DFT results

[RPBE ΔSCF on r²SCAN+rVV10 geometries] bare, unpassivated (110) NiAl, Al atom (bonded to 2 C and Cl, and to Ni of the surface) of intact adsorbed AlMe2Cl, areal coverage of 1.08 per square nanometer (remark: its lab check passed, but had no case like this; its calibration, in a metal, may not carry over): core-level Al 2p3/2 binding energy (from the Fermi level, calibrated to one measured line) = 72.54 eV